compound	symmetry	system	functional	remark	result	experiment
K₂HgSiSe₄	No. 121	keeping the K₂HgGeSe₄ lattice	r2SCAN meta-GGA	-	bulk modulus K 23 GPa	-
Ca3La6BC2Ga3	C2/m	-	MS1	-	density of states N(E) averaged over approximately E_F ± 0.4 eV 0.880 states/eV per atom	-
face-centered cubic iridium	-	biaxial ε_∥ = +3%, (110) plane	GFN1-xTB (tight binding)	-	energy relative to the unstrained structure 34.54 meV per atom; average in-plane stress (tensile positive) 10.74 GPa	-
C8H14O6Te2	P-1	-	r2SCAN+D3(BJ)	doubtful	hole effective mass (harmonic mean over directions) 2.627 mₑ	-
MgIrAgIn	No. 131	-	DFT-LDA	-	density of states N(E) averaged over approximately E_F ± 0.4 eV 0.393 states/eV per atom	-
C20H8Se2	P21/c	-	HSE06+D3	-	theoretical bandgap energy 2.57 eV	-
SmFe₂C₂	No. 139	biaxial ε_∥ = -1.5%, (100) plane	v2-sregTM	-	net magnetization 1.03 Bohr magnetons per atom	-
ZnBeSeTe	No. 156	-	DD-r2SCANH	-	theoretical E_g^dir 2.337 eV	-
Ti₆Mo₇	No. 166	keeping the Ti₆Cr₇ lattice	DFT (PBEsol)	-	⟨d_NN⟩ 2.456 Å; mean first-shell distance at the Mo site 2.627 Å	-
BeHgGeSe₄	No. 82	-	r2SCAN meta-GGA	-	C13 37.00 GPa; C33 63.94 GPa; C44 33.14 GPa; ν_H 0.274; longitudinal sound speed in the polycrystalline material 3.605 km/s; speed of sound (shear waves, polycrystal) 2.012 km/s	-
carbon ditelluride (CTe₂)	No. 60	-	evGW0@r2SCAN	-	theoretical bandgap energy 2.08 eV	-
TiFeSi	No. 194	keeping the TiFeGe lattice	DFT (PBEsol)	-	density of states N(E) averaged over approximately E_F ± 0.2 eV 0.923 states/eV per atom	-
AgCu₂Bi₄	No. 166	at 3 gigapascals	r2SCAN meta-GGA	-	theoretical bandgap energy 0.00 eV	-
AgSnGaF₆	No. 143	keeping the InSnGaF₆ lattice	r2SCAN+rVV10	-	theoretical bandgap energy 3.73 eV	-
Na₃PuO₄	No. 69	(001) biaxial strain, ε_∥ = +3.6%, ε_⊥ = 0	PET-OMat-S (machine-learned potential)	-	lowest optical phonon frequency at Γ (imaginary shown as negative) 34.80 cm-1	-
KLaHf₂O₆	No. 38	initial space group Amm2	DFT (PBEsol)	-	theoretical E_g^dir 3.707 eV	-
NiTl₂F₆	No. 164	-	r2SCAN meta-GGA	doubtful: two programs disagree under PBEsol	ν_H 0.329; longitudinal sound speed in the polycrystalline material 2.611 km/s; speed of sound (shear waves, polycrystal) 1.319 km/s; θ_D from elastic constants 180.6 K	-
Hf₈Ru₃Zn	No. 123	-	MACE-MPA-0 (machine-learned potential)	-	bulk modulus K 150 GPa	-
GaBN₂	No. 115	-	DFT (PBEsol)	-	lowest optical phonon frequency at Γ (imaginary shown as negative) 337.1 cm-1; one-third of the trace of the high-frequency dielectric tensor 5.459; directionally averaged long-wavelength refractive index 2.336; birefringence Δn (n_e − n_o) 0.071	-
Si₇GeSn₆	No. 44	at 2 gigapascals	r2SCAN meta-GGA	-	volume per atom 25.5 Å3/atom	-
lithium barium orthosilicate (Li₂BaSiO₄)	No. 121	biaxial ε_∥ = -1%, (100) plane	HSE06 hybrid DFT	doubtful	hole effective mass (harmonic mean over directions) 1.157 mₑ	-
anticotunnite lithium oxide	-	+1.5% uniaxial deformation along [001], cell otherwise fixed	PBEsol+D3(BJ)	doubtful	hole effective mass (harmonic mean over directions) 1.504 mₑ	-
Sr3Ta2O8	R-3m	-	r2SCAN meta-GGA	-	formation energy from the elements -3.24 eV per atom	-
C₆H₂Cl₂O₄	No. 14	at 1.5 gigapascals	rVV10	-	lowest optical phonon frequency at Γ (imaginary shown as negative) 78.26 cm-1	-
IrPt₂NiAl₄	No. 65	-	r2SCAN meta-GGA	-	volume per atom 13.5 Å3/atom	-
Gd2MnIr4As3	P-4m2	-	PBEsol+DMFT	4f levels left out	theoretical bandgap energy 0.00 eV	-
antimony oxybromide (SbOBr)	No. 129	biaxial ε_∥ = +4.5%, (001) plane	LDA (VWN)	-	electron band mass 0.33 mₑ	-
6R-tantalum diselenide	No. 160	uniaxial strain ∥ [112̄0]: -1%	rev-vdW-DF2	-	theoretical bandgap energy 0.00 eV	unstrained TaSe2 (2H, P63/mmc): band gap = 0 eV (a metal, no gap)
Cr3Si-type V₃Pt	-	uniaxial strain ∥ [111]: -3%	r2SCAN meta-GGA	-	cell parameter a 4.774 Å; ρ_calc 10.63 g cm⁻³; ⟨d_NN⟩ 2.452 Å; shortest Pt–neighbor distance in the first coordination shell 2.648 Å; longest Pt bond length in the first coordination shell 2.689 Å; mean lateral strain ε_lat 1.027 %	unstrained V3Pt (A15, Pm-3n): a = 4.817 Å
Ga₃Te₂Se₂	No. 12	-	DFT (PBEsol)	-	formation energy from the elements -0.30 eV per atom	-
TaW₂SiGe	No. 26	-	BEEF-vdW	-	theoretical bandgap energy 0.00 eV	-
Ca₃Mn₂CoRu₃As₆	No. 22	keeping the Ca₃Mn₂CoRu₃P₆ lattice	r2SCAN meta-GGA	doubtful	theoretical bandgap energy 0.00 eV	-